With SG4, we obtain for O4 Rb3 Tc1 (space group I-42m, No. 121) (remark: doubtful) a hole conductivity effective mass (directional harmonic mean) of 5.460 m_e.
With rVV10, we obtain for a sheet of ThNAt (space group P4/nmm) (1 layer) a hole conductivity effective mass (directional harmonic mean) of 0.399 m_e.
With GGA-PBEsol, we obtain for Ca1 Mg1 Se2 (space group Amm2, No. 38) a hole conductivity effective mass (directional harmonic mean) of 0.384 m_e.
With GGA-PBEsol, we obtain for ordered Mg<sub>0.4</sub>Cd<sub>0.4</sub>Hg<sub>0.2</sub>Se<sub>0.2</sub>Te<sub>0.8</sub> (space group C2, No. 5) a hole conductivity effective mass (directional harmonic mean) of 0.224 m_e, a shear modulus (VRH average) of 13.42 GPa, a Young's modulus E in the Hill approximation of 36.32 GPa, a highest zone-center phonon frequency of the computed cell of 272.2 1/cm, an energy relative to the composition-weighted average of Cd<sub>4</sub>HgSeTe<sub>4</sub> and Mg<sub>4</sub>HgSeTe<sub>4</sub> in their I-4 forms of 1.212 meV per atom and a ν (Hill average) of 0.353.
With GGA-PBEsol, we obtain for Ca1 Mg2 O8 V2 (space group R3m, No. 160) (remark: doubtful) a hole conductivity effective mass (directional harmonic mean) of 1.800 m_e.
Calculations on K2MgGeS4 (space group I-42m) with GGA-PBEsol (remark: doubtful) yield a hole conductivity effective mass (directional harmonic mean) of 1.013 m_e.
Calculations on a two-dimensional (2D) nanosheet of ordered HfS<sub>0.2</sub>Se<sub>1.8</sub> (space group Cm, No. 8) (thickness 1 layer) with r2SCAN+D3(BJ) yield a hole conductivity effective mass (directional harmonic mean) of 0.202 m_e.
Calculations on Bi2 Pb2 S5 (space group P-3m1, No. 164) with r2SCAN+rVV10 yield a hole conductivity effective mass (directional harmonic mean) of 0.845 m_e.
Calculations on F6 Fe1 Y1 (space group C2/m, No. 12) with GGA-PBEsol (remark: doubtful) yield a hole conductivity effective mass (directional harmonic mean) of 2.434 m_e.
Calculations on Ba1 Ca1 Pb1 Sr1 Te4 (space group P2/m, No. 10) with HSE06 yield a hole conductivity effective mass (directional harmonic mean) of 0.625 m_e and an energy relative to the composition-weighted average of Ba<sub>2</sub>SrCaTe<sub>4</sub> and Pb<sub>2</sub>SrCaTe<sub>4</sub> in their P2/m forms of 20.15 meV per atom.
With GGA-PBEsol, we obtain for Be1 Hg1 Pb2 S4 (space group P-42m, No. 111) (remark: doubtful: the gap is so narrow that the bands may be inverted) a hole conductivity effective mass (directional harmonic mean) of 0.516 m_e.
With r²SCAN, we obtain for Al2SnSe (space group I-42d) (remark: doubtful) a hole conductivity effective mass (directional harmonic mean) of 0.493 m_e.